First-principles data

compound; case; functional; remark; change in E_ads with respect to the pristine surface (positive = less strongly bound) [eV]
chd adsorbed on Ru(0001) precovered with 2.5 acac per nm²; 1.59 nm² cell, acac: acetylacetonate, chd: 1,3-cyclohexadiene; optB88-vdW//rev-vdW-DF2; "the same calculation in rev-vdW-DF2 missed its lab check on clean surfaces; the clean surface's cell may differ in width"; 0.88
Ni(iPr-amd)2 adsorbed on Ni/Si-terminated NiSi(111) precovered with 0.6 iPr-amd per nm²; 1.54 nm² cell, iPr-amd: N,N'-diisopropylacetamidinate; optB88-vdW//rev-vdW-DF2; "the same calculation in rev-vdW-DF2 missed its lab check on clean surfaces; the surface itself rearranges; it binds differently on the clean surface"; 0.96
(CH3)2NNH2 on Cp-precovered Ir(111) (1.9 Cp/nm²); supercell area of 1.61 nm²; r2SCAN+rVV10//rev-vdW-DF2; "the same calculation in rev-vdW-DF2 missed its lab check on clean surfaces; the layer has a lower arrangement that the search missed; the clean surface's cell may differ in width"; 0.59
Rh(acac)(cod) adsorbed on Rh(211) precovered with 5.6 Al per nm²; 1.78 nm² cell, acac: acetylacetonate, cod: 1,5-cyclooctadiene; r2SCAN+rVV10//rev-vdW-DF2; "the same calculation in rev-vdW-DF2 missed its lab check on clean surfaces; it may split as it lands; the clean surface was searched harder than the layer; the slab's lower magnetic state isn't used"; 0.50
SiH3N(CH3)2 adsorbed on Si-terminated CoSi2(111) precovered with 2.7 Me-amd per nm²; 1.49 nm² cell, Me-amd: N,N'-dimethylacetamidinate; optB88-vdW//rev-vdW-DF2; "the same calculation in rev-vdW-DF2 missed its lab check on clean surfaces; an adsorbed state may be short-lived; the layer has a lower arrangement that the search missed; the clean surface's cell may differ in width; it binds differently on the clean surface"; 0.45
H2O adsorbed on the (110) face of molybdenum with an existing adlayer of 2.3 acac/nm²; 1.75 nm² cell, acac: acetylacetonate; r2SCAN+rVV10//rev-vdW-DF2; "the same calculation in rev-vdW-DF2 missed its lab check on clean surfaces; the layer has a lower arrangement that the search missed; the clean surface's cell may differ in width"; -0.18
adsorbed SiHCl2 on Si-terminated TaSi2(10-12) carrying 7.9 pre-adsorbed Br per nm²; supercell area of 1.53 nm²; rev-vdW-DF2; "this method missed its lab check on clean surfaces; the surface itself rearranges; the layer rearranges into a higher form than its reference, and a lower one may exist; an adsorbed state may be short-lived; the layer has a lower arrangement that the search missed; may include a further rebuilding of the surface"; 1.31
AlCl3 surface species on the mixed Al–Sc termination of Al3Sc(111) with cyclopentadienyl (Cp) preadsorbed at an areal density of 3.0 nm⁻²; supercell area of 2.03 nm²; optB88-vdW//rev-vdW-DF2; "the same calculation in rev-vdW-DF2 missed its lab check on clean surfaces; the surface itself rearranges; may include a further rebuilding of the surface; the clean surface's cell may differ in width"; 0.26
adsorbed SiHCl3 on Si-terminated NbSi2(10-12) carrying 6.5 pre-adsorbed Br per nm²; supercell area of 1.53 nm²; RPBE//rev-vdW-DF2; "the same calculation in rev-vdW-DF2 missed its lab check on clean surfaces; the surface itself rearranges; an adsorbed state may be short-lived"; 0.01
AlI3* on Al/Ni-terminated NiAl(110) bearing 1.2 pre-adsorbed N,N′-diisopropylacetamidinate (iPr-amd) ligands per nm²; 1.64 nm² cell, iPr-amd: N,N'-diisopropylacetamidinate; RPBE//rev-vdW-DF2; "the same calculation in rev-vdW-DF2 missed its lab check on clean surfaces; a bond is so stretched that an adsorbate may be little more than its pieces; an adsorbed state may be short-lived; it may split as it lands; the clean surface's cell may differ in width"; 1.36
SiHCl2 adsorbed on Si-terminated IrSi(011) (axes b < a < c) precovered with 4.4 PF3 per nm²; 1.57 nm² cell; r2SCAN+rVV10//rev-vdW-DF2; "the same calculation in rev-vdW-DF2 missed its lab check on clean surfaces; an adsorbed state may be short-lived"; 1.36